{"formula": "ordered Ga0.875Al0.125As0.875Sb0.125", "sg": "#160", "xc": "r²SCAN", "a-axis lattice constant [angstrom]": 4.050, "lattice parameter c [angstrom]": 79.39}
{"formula": "Ge5 Si4 Sn3", "sg": "#8", "case": "C-for-Ge substitution (site 5 of 5), 1 in every 15 substituted", "xc": "r²SCAN", "a-axis lattice constant [angstrom]": 15.15, "lattice parameter b [angstrom]": 4.036, "lattice parameter c [angstrom]": 9.702, "average nearest-neighbor distance at the 4-coordinate dopant site [angstrom]": 2.097, "lattice volume change on a per-atom basis [%]": -3.319}
{"formula": "Fe1 Pd4 Pt4", "sg": "#139", "xc": "GGA-PBEsol", "a-axis lattice constant [angstrom]": 8.213, "lattice parameter c [angstrom]": 3.870}
{"formula": "B6 V2 W1", "sg": "#191", "xc": "r²SCAN", "a-axis lattice constant [angstrom]": 5.228, "lattice parameter c [angstrom]": 3.092}
{"formula": "Ge1 Te1", "case": "Br-for-Te substitution (2-fold site) in a sheet, 1 in every 16 substituted", "xc": "GGA-PBEsol", "a-axis lattice constant [angstrom]": 4.576, "lattice parameter b [angstrom]": 8.639, "geometric thickness (center to center of the outermost atoms) [angstrom]": 3.574, "average nearest-neighbor distance at the 2-coordinate dopant site [angstrom]": 2.709, "change in the in-plane area per atom [%]": -0.199}
{"formula": "Hf3 N6 Ta1 Zr2", "sg": "#156", "case": "P-for-N substitution (site 1 of 6), P doping level: 4.17%", "xc": "r²SCAN", "a-axis lattice constant [angstrom]": 3.145, "lattice parameter c [angstrom]": 16.55, "average nearest-neighbor distance at the 6-coordinate dopant site [angstrom]": 2.401, "lattice volume change on a per-atom basis [%]": 2.217}
{"formula": "Ag2 F8 Pd1 Sn1", "sg": "#2", "xc": "r²SCAN", "a-axis lattice constant [angstrom]": 4.819, "lattice parameter b [angstrom]": 5.245, "lattice parameter c [angstrom]": 7.209, "density [g/cm^3]": 5.443, "average nearest-neighbor distance [angstrom]": 2.039, "minimum distance between any two atoms [angstrom]": 1.956}
{"formula": "HgZn3Se4", "sg": "P3m1", "xc": "HSE", "a-axis lattice constant [angstrom]": 4.102, "lattice parameter c [angstrom]": 13.54, "density [g/cm^3]": 5.996, "average nearest-neighbor distance [angstrom]": 2.492, "minimum distance between any two atoms [angstrom]": 2.466}
{"formula": "AgCu2", "sg": "C2/m", "xc": "GGA-PBEsol", "a-axis lattice constant [angstrom]": 3.928, "lattice parameter b [angstrom]": 3.921, "lattice parameter c [angstrom]": 15.46}
{"formula": "thortveitite-type Sc2Ge2O7", "case": "Ag-for-Sc substitution, Ag doping level: 12.5%", "xc": "HSE", "a-axis lattice constant [angstrom]": 6.440, "lattice parameter b [angstrom]": 8.790, "lattice parameter c [angstrom]": 4.931, "average nearest-neighbor distance at the 6-coordinate dopant site [angstrom]": 2.174, "lattice volume change on a per-atom basis [%]": -0.128}
{"formula": "α′-Ag3In", "case": "Ru-for-Ag substitution, 1 in every 24 substituted", "xc": "r²SCAN", "a-axis lattice constant [angstrom]": 4.174, "average nearest-neighbor distance at the 12-coordinate dopant site [angstrom]": 2.916, "lattice volume change on a per-atom basis [%]": -0.800}
{"formula": "alpha-B", "sg": "#166", "case": "substitutional Be dopant (6-fold site), Be doping level: 8.33%", "xc": "GGA-PBEsol", "a-axis lattice constant [angstrom]": 4.849, "lattice parameter c [angstrom]": 12.96, "average nearest-neighbor distance at the 6-coordinate dopant site [angstrom]": 1.879, "lattice volume change on a per-atom basis [%]": 3.430}
{"formula": "Au1 Ba2 Pd4 Sn3", "sg": "#21", "case": "Sb-for-Sn substitution (5-fold site), 1 in every 9 substituted", "xc": "GGA-PBEsol", "a-axis lattice constant [angstrom]": 6.452, "lattice parameter b [angstrom]": 6.612, "lattice parameter c [angstrom]": 10.88, "average nearest-neighbor distance at the 5-coordinate dopant site [angstrom]": 2.660, "lattice volume change on a per-atom basis [%]": -0.372}
{"formula": "MnFePt4Ga2", "sg": "P4/mmm", "xc": "r²SCAN", "a-axis lattice constant [angstrom]": 3.962, "lattice parameter c [angstrom]": 7.358}
{"formula": "B2 Ta3", "sg": "#127", "case": "Ag-for-Ta substitution (6-fold site), 1 in every 24 substituted", "xc": "r²SCAN", "a-axis lattice constant [angstrom]": 6.177, "lattice parameter c [angstrom]": 3.305, "average nearest-neighbor distance at the 6-coordinate dopant site [angstrom]": 2.538, "lattice volume change on a per-atom basis [%]": 0.398}
{"formula": "orthorhombic FeSi2", "case": "Ag-for-Fe substitution (site 2 of 2), 1 in every 8 substituted", "xc": "r²SCAN", "a-axis lattice constant [angstrom]": 10.07, "lattice parameter b [angstrom]": 7.806, "lattice parameter c [angstrom]": 7.880, "average nearest-neighbor distance at the 8-coordinate dopant site [angstrom]": 2.575, "lattice volume change on a per-atom basis [%]": 5.555}
{"formula": "S2 Sn1 Te2 Zr1", "sg": "#156", "case": "Sb-for-Sn substitution (next to 6 Te), 1 in every 8 substituted", "xc": "r2SCAN+rVV10", "a-axis lattice constant [angstrom]": 3.833, "lattice parameter c [angstrom]": 25.74, "average nearest-neighbor distance at the 6-coordinate dopant site [angstrom]": 2.933, "lattice volume change on a per-atom basis [%]": 0.026}
{"formula": "Hf2AlN", "sg": "R-3m", "xc": "r²SCAN", "a-axis lattice constant [angstrom]": 3.167, "lattice parameter c [angstrom]": 21.55, "density [g/cm^3]": 10.59, "average nearest-neighbor distance [angstrom]": 2.410, "avg. distance from Al to its 12 NNs [angstrom]": 3.059}
{"formula": "As1 Sn2 Te1", "sg": "#164", "case": "Se-for-Te substitution (site 2 of 2), 1 in every 9 substituted", "xc": "r²SCAN", "a-axis lattice constant [angstrom]": 4.203, "lattice parameter c [angstrom]": 21.59, "average nearest-neighbor distance at the 6-coordinate dopant site [angstrom]": 3.103, "lattice volume change on a per-atom basis [%]": -0.630}
{"formula": "Zr4Co7Ge6", "sg": "Im-3m", "case": "Al substituting for Co (6-fold site), 1 in 14", "xc": "r²SCAN", "a-axis lattice constant [angstrom]": 7.882, "average nearest-neighbor distance at the 6-coordinate dopant site [angstrom]": 2.614, "lattice volume change on a per-atom basis [%]": 2.184}
{"formula": "delta-Al3Ni2", "sg": "P-3m1", "case": "Mo substituting for Ni, 1 in 12", "xc": "r²SCAN", "a-axis lattice constant [angstrom]": 4.041, "lattice parameter c [angstrom]": 4.915, "average nearest-neighbor distance at the 11-coordinate dopant site [angstrom]": 2.612, "lattice volume change on a per-atom basis [%]": 2.895}
{"formula": "Ag2 Au10 La1", "sg": "#2", "xc": "r²SCAN", "a-axis lattice constant [angstrom]": 5.581, "lattice parameter b [angstrom]": 7.228, "lattice parameter c [angstrom]": 7.275}
{"formula": "tetragonal Nb4N3", "case": "Na-for-Nb substitution (5-fold site), 1 in every 20 substituted", "xc": "r²SCAN", "a-axis lattice constant [angstrom]": 4.402, "lattice parameter c [angstrom]": 8.610, "average nearest-neighbor distance at the 5-coordinate dopant site [angstrom]": 2.266, "lattice volume change on a per-atom basis [%]": 0.218}
{"formula": "Ge1 Rh2 Si1 Sr1", "sg": "#67", "case": "Al-for-Si substitution, 1 in every 6 substituted", "xc": "r²SCAN", "a-axis lattice constant [angstrom]": 6.051, "lattice parameter b [angstrom]": 6.063, "lattice parameter c [angstrom]": 9.924, "average nearest-neighbor distance at the 5-coordinate dopant site [angstrom]": 2.532, "lattice volume change on a per-atom basis [%]": 0.856}